First-principles data

bare Ag(111) substrate, ordered monolayer of the carboxylic acid C7HF5O2 (R-COOH → RCOO* + ½ H2, R = pentafluorophenyl), 3.47 molecules per nm², 2 per cell by optB88-vdW on rev-vdW-DF2 geometries (remark: not checked against measurements) -> reaction energy per molecule (from the uncoated surface and the gas, negative if favourable) -1.02 eV
regular Si-O bond near the interface of HfO2/nitrided SiO2 on Si(001), 1.4 Å into the amorphous SiO2 from interface 2, the first interface of SiO2 with HfO2, total charge 0, reaction: Si-O + H2O → Si-OH + H-O by RPBE + transition-state theory with a kT/h prefactor (remark: one path at one site in one model; the reactants have a lower arrangement; not checked against measurements) -> log10 of the zero-point-corrected forward rate per second (at 125 °C) -0.8, log10 of the zero-point-corrected forward rate per second (at 400 °C) 5.0
interstitial H near the Al2O3/In-terminated InAs(001) interface, 2.1 Å into the InAs from interface 2, the lower cation-terminated (001) face of InAs against Al2O3, bonded to 1 As at charge +1, bonded to 1 In at charge -1 by HISS (remark: one site in one model; includes a wider rearrangement of the stack; not converged with the cell's size; a charge may be bound only by the small cell; the same calculation in HSE06 missed its lab check) -> effective correlation energy U (charge 0) -0.84 eV
wurtzite aluminium nitride in P63mc, complex of a S substitutional on N and a Sc substitutional on Al, charge 0, spin 1/2, about Cs symmetry, nucleus: Al with 3 N at 1.85 to 1.87 Å and 1 S at 2.19 Å, 3.71 Å from the atom with the most spin, mean of 2 alike by HSE06 (remark: rough, as it's sensitive to the k-mesh; the isotropic part lacks core polarization) -> principal ²⁷Al hyperfine value (smallest in size) 7.73 MHz, principal ²⁷Al hyperfine value (middle in size) 8.14 MHz, principal ²⁷Al hyperfine value (largest in size) 11.3 MHz
substrate-free ZrO2 film 6 cation layers thick, cut parallel to the (101) plane of the tetragonal P42/nmc crystal, indexed on a 3.6 × 3.6 × 5.2 Å cell, with 2 H2O taken up on each face, doped with 2 N for O and 1 O vacancy per 45 Å² cell, dopants in the second cation layer by one-shot HSE06 on r2SCAN+rVV10 orbitals and geometries (remark: the same calculation in r2SCAN+rVV10 missed its lab check; includes a lasting rearrangement of the host) -> segregation energy from the film's middle (negative if favorable) -0.356 eV per N
shorted FeCAP made of (111)-oriented Pca21 ZrO2 and Ru(0001) electrodes, 6 cation planes thick, hcp Ru strained to fit the film, abrupt single-domain model, polarization counted from cubic fluorite, with 1/2 O removed and 1/2 F added for each outermost cation at its top interface by RPBE on r2SCAN+rVV10 geometries (remark: not checked against measurements) -> difference between the polarities in the two interfaces' mean electron barrier (polarized up minus down) 0.03 eV, energy difference between the polarities (polarized up minus down) -0.09 J/m²
amorphous indium gallium zinc oxide with an atomic ratio of In:Ga:Zn = 4:1:1, O atom (bonded to 4 In; 2.65 Å from the defect) at an O vacancy with one H 3.7 Å away (charge -1; as H on metal; the missing O was bonded to 4 In; the metals nearest to the vacant site are Ga at 1.7 Å, In at 1.7 Å, In at 1.8 Å, In at 3.2 Å and Zn at 3.6 Å) by r2SCAN (remark: not checked against measurements; a learned potential made the glass; it may ionize in a larger cell; metals trap two of the electrons, and in HSE06 such forms are almost never as stable as charge +1; without the cell's charged background, about 0.2 eV higher per unit of positive charge; with the core hole its sign may differ) -> initial-state O 1s binding-energy shift (relative to its element's mean in the defect-free film) -0.05 eV, initial-state O 1s binding-energy shift (relative to the same atom without the defect) 0.12 eV
m-HfO2(001) on a-SiO2, O atom (bonded to 2 Si at 1.58 to 1.70 Å with an angle of 133°; 3.1 Å from the defect's centre; 2.8 Å into the amorphous SiO2 from the interface) at an O vacancy with added 2 F (charge -2; 0.2 Å into the amorphous SiO2 from the interface) in a stack by HSE06 (remark: one small model of the interface; atoms move off their sites) -> intrinsic-atomic-orbital (IAO) charge of O (ground state) -0.92 e
product complex for the gas-phase ligand-exchange reaction SiF3CH3 + Al(CH3)3 → SiF2(CH3)2 + Al(CH3)2F, singlet by r2SCAN-D4//ωB97X-D3(BJ) (remark: not checked against measurements) -> enthalpy at 298 K relative to the separated reactants -111.3 kJ/mol
RhAl in Pm-3m, La on Rh's site by r2SCAN (remark: not checked against measurements; may not be converged with the cell's size) -> solution energy (against bulk La and bulk Rh) 6.48 eV
hexagonal lanthanum(III) oxide in P-3m1, Cr substitutional on La, charge +1, spin 1, about C3v symmetry, nucleus: O with 1 Cr at 1.82 Å and 3 La at 2.40 to 2.41 Å, 1.82 Å from the atom with the most spin by r2SCAN on HSE06 geometries -> quadrupole coupling eQVzz/h of ¹⁷O -3.95 MHz, net spin on the atom (in its Voronoi cell) 0.066 electrons
an S vacancy with added 2 H near the interface of amorphous SiO2 on monolayer MoS2, 1.5 Å into the monolayer MoS2 from interface 1 by HSE06+D3(BJ) (remark: one site in one model; not checked against measurements) -> passivation reaction energy (negative if exothermic) exchanging atoms with H2 molecules (Fermi level at mid-gap of monolayer MoS2) -0.55 eV
α-quartz silicon(IV) oxide, complex of a B substitutional on Si and a Cu interstitial defect, net spin 1 μB at charge +1 and 0 μB at charge 0 by HISS (remark: this method missed its lab check) -> transition level above valence band (+1/0) 3.33 eV, transition level below conduction band (+1/0) 5.64 eV
elementary step Ir(CH2CHCH2)(CO)3* + * → Ir(CH2CHCH)(CO)3* + H* on Ir(100) by RPBE//rev-vdW-DF2 (remark: this method puts whole depositions too far uphill) -> reaction energy (each species adsorbed separately) -0.38 eV
the reaction CH3CH2CHC* → CH3CHCHC* + H* on Al-terminated Ni2Al3(10-11) by r2SCAN+rVV10//rev-vdW-DF2 (remark: the same calculation in rev-vdW-DF2 missed its lab check) -> activation barrier from the adsorbed reactant 1.05 eV
unpassivated (110) face of rutile-structured TiO2, ordered monolayer of the carboxylic acid C11H5F17O2 (R-COOH → RCOO* + H*, R = 1H,1H,2H,2H-perfluorodecyl, H* on a surface anion) by optB88-vdW on rev-vdW-DF2 geometries (remark: not checked against measurements; sensitive to the slab's thickness; a small difference, which magnifies errors) -> reaction energy per added molecule (on going from 2.09 to 2.61 per nm², negative if favourable) -3.1 eV
ligand swap between CpMo(CO)2(C3H5) and BCl3 in the gas phase, forming CpMo(CO)2Cl + BCl2CH2CHCH2 by ωB97M-V//ωB97X-D3(BJ) (remark: not checked against measurements) -> transition-state enthalpy at 298 K (relative to the separated reactants, singlet path, step 2 of 2) 26.7 kJ/mol
adsorbate-free W(110), N atom (in C8H21N2Si; bonded to 2 C and Si) of reacted SiH2(NEt2)2 (split into C8H21N2Si (on W) and H (on W)), coverage 0.67 per nm² by r2SCAN ΔSCF on r2SCAN+rVV10 geometries (remark: its lab check passed, but had no case like this; other products may be lower) -> core-level N 1s binding energy (from the Fermi level, calibrated to one measured line) 398.37 eV
gas-phase ligand substitution of Nb(CH3O)5 with SiH3N(CH3)2, giving Nb(N(CH3)2)(CH3O)4 and releasing SiH3OCH3 by ωB97M-V//ωB97X-D3(BJ) (remark: not checked against measurements) -> transition-state enthalpy at 298 K (relative to the separated reactants, singlet path, step 2 of 2) -11.7 kJ/mol
arsenic(III) selenide in C2/m, Mn interstitial defect, with the pure elements as reservoirs by HSE06 (remark: a lower state may be missing; a hybrid suits this metal reservoir poorly; not checked against measurements) -> formation energy with Fermi level in mid gap -1.38 eV, most stable charge with Fermi level in mid gap 2 e, formation energy with Fermi level at valence band top (charge +2) -2.40 eV, formation energy with Fermi level at valence band top (charge -1) 0.21 eV
sapphire (aluminium oxide), complex of a Si substitutional on Al and a Si substitutional on Al, charge +1, spin 1/2, about C1 symmetry, nucleus: O with 1 Si at 1.70 Å and 2 Al at 1.85 to 1.96 Å, 2.45 Å from the atom with the most spin by DD-PBE0 on HSE06 geometries (remark: this charge is never the stable one) -> isotropic ¹⁷O hyperfine coupling a -113 MHz, axial ¹⁷O hyperfine coupling b (A∥ = a + 2b) -10.1 MHz, net spin on the atom (in its Voronoi cell) 0.085 electrons
antipolar orthorhombic ZrO2 (Pbca) with 6.25% of the cations replaced by La and 3.12% of the anions by Cl, stress-free, one quasi-random Zr30La2O62Cl2 cell by r2SCAN (remark: not checked against measurements) -> energy relative to the polar Pca21 phase -10.7 meV per formula unit
the gas-phase ion-pair formation e⁻ + SeMe(NHtBu) → SeMe⁻ + NHtBu⁺ (rearranged) + e⁻ by PBE0-D3(BJ)//ωB97X-D3(BJ) (remark: not checked against measurements) -> thermochemical threshold energy at 0 K 5.54 eV
reaction Rh(MeCp)(chd)(g) + 3 N2H4(g) → Rh(s) + C6H6(g) + 6 HCN(g) + 15/2 H2(g), chd: 1,3-cyclohexadiene by ωB97M(2) with measured sublimation enthalpies (remark: the same calculation in ωB97M-V missed its lab check) -> reaction enthalpy at 298 K 4.52 eV
diamond cubic Si in Fd-3m, Au on Si's site next to Ga on Si's site, net spin 1 μB at charge -1 and 0 μB at charge -2 by HSE06 (remark: such values missed their lab check) -> relaxation energy (charge -1, from the geometry of charge -2) 0.14 eV, Huang Rhys factor (charge -1, from the geometry of charge -2) 9.4, effective phonon energy (charge -1, along the -1/-2 configuration coordinate) 15 meV, relaxation energy (charge -2, from the geometry of charge -1) 0.13 eV, Huang Rhys factor (charge -2, from the geometry of charge -1) 9.1, effective phonon energy (charge -2, along the -1/-2 configuration coordinate) 15 meV
amorphous indium gallium zinc oxide with an atomic ratio of In:Ga:Zn = 10:1:1, O atom (bonded to 3 In and 1 Zn; 3.13 Å from the defect) at interstitial H (charge -1; as H on metal; nearest metals In at 1.8 Å, Zn at 2.2 Å, In at 2.8 Å, In at 3.2 Å and In at 3.2 Å) by HSE06 on r2SCAN geometries (remark: such values missed their lab check; a learned potential made the glass; usually not the lowest form at this charge; includes a lasting rearrangement of the glass) -> quadrupole coupling C_Q of ¹⁷O 2.97 MHz
carborundum in P63mc, Al interstitial at the Si-core 30° basal Shockley partial dislocation, 4H polytype, Burgers vector 1/3⟨1-100⟩, line along ⟨11-20⟩, glide plane (0001), core structure: glide set, with its core atoms paired along the line, one defect per 12.3 Å of line by r2SCAN (remark: this method missed its lab check in Si) -> binding energy to the dislocation (positive if they attract, charge +3) 1.35 eV, binding energy to the dislocation (positive if they attract, charge +2) 1.70 eV, binding energy to the dislocation (positive if they attract, charge +1) 2.08 eV
O-doped SiGe (F-43m, 7.3×10²⁰ cm⁻³, 3.12% of Si sites substituted), ordered alloy, periodic array of neutral dopants, at the undoped r2SCAN lattice, site symmetry 3m, no spin-orbit coupling by HSE06 on r2SCAN geometries (remark: not checked against measurements; another form is close in energy, and other methods may prefer it; other states lie between the host-like edges) -> calculated change in the band gap on doping (between the host-like band edges) 0.211 eV, calculated gap between the doped cell's filled and empty bands (at the sampled k-points) 0.487 eV
the reaction Ni(CH2CHCH2)(Cp)* → Ni(CH2CHCH)(Cp)* + H* on Ni/Si-terminated NiSi(111) precovered with 7.8 Ni per nm², 1.16 nm² cell by rev-vdW-DF2 (remark: this method missed its lab check on clean surfaces' barriers; the barrier may be far too high, as the path may not begin at the reactant's lowest pose; the clean surface was searched harder than the layer; it binds differently on the clean surface) -> energy of the transition state less that on the clean surface, both relative to the gas -2.05 eV
h-BN in P63/mmc, Mg on B's site next to N on B's site, at the measured lattice, charge +2, spin 1/2, about C1 symmetry, nucleus: N with 3 B at 1.44 to 1.46 Å, 2.41 Å from the atom with the most spin by DD-PBE0 on HSE06 geometries -> isotropic ¹⁴N hyperfine coupling a 7.45 MHz, axial ¹⁴N hyperfine coupling b (A∥ = a + 2b) 2.83 MHz, quadrupole coupling eQVzz/h of ¹⁴N 0.32 MHz, net spin on the atom (in its Voronoi cell) 0.047 electrons
C in Fd-3m, Ge on C's site next to S on C's site, charge -1, spin 1/2, about Cs symmetry, nucleus: S with 3 C at 1.71 to 1.97 Å and 1 Ge at 1.98 Å, part of the defect, 1.97 Å from the atom with the most spin by DD-PBE0 on HSE06 geometries -> quadrupole coupling eQVzz/h of ³³S -18.0 MHz, net spin on the atom (in its Voronoi cell) 0.260 electrons
GaF3(01-12) at its fivefold site, reaction Ga(N2H4)* + N2H4(g) → Ga(N2H4)2* at a top Ga atom (originally bonded to 5 F), 2.01 nm² cell by RPBE//r2SCAN+rVV10 (remark: not checked against measurements; a state may be metastable) -> reaction energy of the ligand's uptake 0.00 eV